DFT results

LaOH (R-3m) by r2SCAN meta-GGA => static dielectric constant 15.5
Ru2Al3 (P-3m1) by WC => calculated band gap 0.00 eV
IrPt$_2$Al$_2$ (P$\bar{3}$m1), at 20 GPa by PET-OMAD-S (machine-learned potential) => volume 13.8 Å³/atom
La$_3$AlS (Pm$\bar{3}$m), on the lattice of La3ScS by DFT (PBEsol) (remark: without LO-TO splitting) => highest zone-center phonon 352 cm-1
BaSrCdAs2 (Cmc21), -3% biaxial strain in the (001) plane, other dimensions held by PET-OMat-S (machine-learned potential) (remark: without LO-TO splitting) => highest zone-center phonon 184 cm-1
Hf$_2$Ti$_4$CN$_5$ (P3m1) by r²SCAN+rVV10 (remark: doubtful: it includes the strain energy of another functional's geometry) => formation energy -1.89 eV/atom
ZnIn$_2$SnO$_6$ (R3), -1.2% uniaxial strain along [0001] by r2SCAN meta-GGA => lowest optical phonon at the zone centre (negative if imaginary) 117.0 cm⁻¹, mean electronic relative permittivity 4.370, long-wavelength refractive index (mean over directions) 2.091
TiCoCuAl (Pmm2) by WC => volume 12.9 Å³/atom
BaCuO$_2$ (Cmcm) by r2SCAN meta-GGA => largest spin moment on one atom 0.567 μB
As$_2$Se$_3$ (R$\bar{3}$m) by PBEsol+D3 => calculated smallest direct gap 0.479 eV [lab value: As2Se3 (phase not stated): smallest direct gap = 2.0 eV (single crystal, 300 K, optical absorption)]
Ga$_2$Al$_2$PSb$_2$As (C2) by r²SCAN-L => volume 25.1 Å³/atom
TaWGeSi$_3$ (P4mm), +1.6% biaxial strain in the (100) plane by PET-MAD-S 1.6 (machine-learned potential) => energy relative to the unstrained cell 9.082 meV/atom, mean in-plane stress, positive in tension 6.178 GPa
Na$_4$Ca$_4$As$_3$P (P$\bar{4}$3m) by HLE16 => electron effective mass 1.02 m_e
Co$_5$Si (Cmmm) by HSE06 hybrid DFT => density of states within about 0.2 eV of the Fermi level 0.288 states/eV per atom, spin polarisation near the Fermi level -9.46 %, largest spin moment on one atom 1.877 μB
BaAu$_2$Bi$_2$ (P2$_1$/m) by r2SCAN meta-GGA => density of states within about 0.2 eV of the Fermi level 0.333 states/eV per atom
In8SnPb (C2/m) by r²SCAN+SOC (remark: doubtful: it includes the strain energy of another functional's geometry) => energy of mixing from In4Sn and In4Pb in the C2/m structure 2.323 meV/atom